First-principles data

Co<sub>50</sub>Mo<sub>50</sub> in the amorphous state, melt-quenched, moments started parallel, atoms fixed, no phonons | PBEsol + Kubo-Greenwood (remark: this method missed its lab check on glasses; a learned potential made the glass) | channel-resolved ρ<sub>0</sub>, spin parallel to the initial moments: 220 uOhm cm | ρ<sub>res</sub> of the spin channel opposite to the starting moments alone: 220 uOhm cm